DFT results

- α-quartz O₂Si, complex of a C substitutional on O and a Ga substitutional on Si, charge 0, spin 1/2, about C1 symmetry, nucleus: O with 1 Si at 1.60 Å and 1 Ga at 1.77 Å, 3.08 Å from the atom with the most spin: r²SCAN on HSE06 geometries (remark: in a test radical the isotropic part was over 25% off the all-electron value) ¹⁷O A_iso -3.77 MHz, axial component of the ¹⁷O hyperfine tensor, (A∥ − A_iso)/2 -1.87 MHz
- corundum (Al₂O₃), complex of an O self-interstitial and an O self-interstitial, charge -1, spin 1/2, about C1 symmetry, nucleus: O with 1 O at 1.40 Å and 3 Al at 1.81 to 2.24 Å, part of the defect, 2.28 Å from the atom with the most spin: DD-PBE0 on HSE06 geometries (remark: this charge is never the stable one) ¹⁷O A_iso 15.5 MHz, axial component of the ¹⁷O hyperfine tensor, (A∥ − A_iso)/2 -1.17 MHz, ¹⁷O quadrupole coupling constant -17.9 MHz, N↑ − N↓ in the atom's Voronoi cell 0.001 electrons
- monoclinic HfO2 (space group P21/c), Fe on Hf's site, charge 0, spin 2, about C1 symmetry, nucleus: O with 1 Fe at 2.02 Å and 2 Hf at 2.06 to 2.12 Å, 2.02 Å from the atom with the most spin: HSE (remark: the ground state is unsure) ¹⁷O A_iso -19.5 MHz, axial component of the ¹⁷O hyperfine tensor, (A∥ − A_iso)/2 -4.04 MHz, ¹⁷O quadrupole coupling constant -2.69 MHz, asymmetry parameter of the electric-field-gradient (EFG) tensor 0.36, N↑ − N↓ in the atom's Voronoi cell 0.161 electrons, s contribution to the site's PAW-sphere spin magnetisation 0.010 electrons
- wurtzite ZnO (space group P63mc), interstitial O, charge +1, spin 1/2, about C1 symmetry, nucleus: O with 1 O at 1.32 Å and 2 Zn at 2.07 Å, part of the defect and with the most spin, mean of 2 alike: HSE ¹⁷O A_iso -39.7 MHz, axial component of the ¹⁷O hyperfine tensor, (A∥ − A_iso)/2 -79.0 MHz, ¹⁷O quadrupole coupling constant 15.2 MHz, asymmetry parameter of the electric-field-gradient (EFG) tensor 0.84, N↑ − N↓ in the atom's Voronoi cell 0.436 electrons, s contribution to the site's PAW-sphere spin magnetisation 0.007 electrons
- bixbyite In₂O₃, Fe substitutional on In, charge 0, spin 5/2, on the In site with 6 O at a mean 2.19 Å, about C2 symmetry, nucleus: O with 3 In at 2.12 to 2.19 Å and 1 Fe at 2.16 Å, 2.16 Å from the atom with the most spin, mean of 2 alike: DD-PBE0 on HSE06 geometries ¹⁷O A_iso -7.19 MHz, axial component of the ¹⁷O hyperfine tensor, (A∥ − A_iso)/2 -3.07 MHz, ¹⁷O quadrupole coupling constant 1.30 MHz, N↑ − N↓ in the atom's Voronoi cell 0.083 electrons
- HfZrO4 (space group Pc), Al on Zr's site, polar orthorhombic phase, Hf and Zr in alternate (001) planes, charge 0, spin 1/2, about C1 symmetry, nucleus: O with 1 Al at 1.99 Å, 1 Zr at 2.04 Å and 1 Hf at 2.15 Å, 2.45 Å from the atom with the most spin: PBEsol on HSE06 geometries (remark: a lower, rearranged state exists) ¹⁷O A_iso -16.9 MHz, axial component of the ¹⁷O hyperfine tensor, (A∥ − A_iso)/2 -27.4 MHz, ¹⁷O quadrupole coupling constant -2.04 MHz, N↑ − N↓ in the atom's Voronoi cell 0.175 electrons
- monoclinic GaInO₄Zn (space group P2/m), complex of a Si substitutional on Ga and a F interstitial, Ga and Zn ordered in rows, charge +1, spin 1/2, about C1 symmetry, nucleus: O with 1 Ga at 1.87 Å and 2 Zn at 1.96 to 2.05 Å, 2.25 Å from the atom with the most spin: r²SCAN on HSE06 geometries (remark: a lower, rearranged state exists; in a test radical the isotropic part was over 25% off the all-electron value) ¹⁷O A_iso -88.2 MHz, axial component of the ¹⁷O hyperfine tensor, (A∥ − A_iso)/2 -54.1 MHz
- beta-Ga₂O₃ (space group C2/m), O self-interstitial, charge +1, spin 1/2, about C1 symmetry, nucleus: O with 3 Ga at 1.84 to 1.94 Å, 2.54 Å from the atom with the most spin: PBEsol on HSE06 geometries ¹⁷O A_iso -9.35 MHz, axial component of the ¹⁷O hyperfine tensor, (A∥ − A_iso)/2 -9.22 MHz, ¹⁷O quadrupole coupling constant 5.14 MHz, N↑ − N↓ in the atom's Voronoi cell 0.056 electrons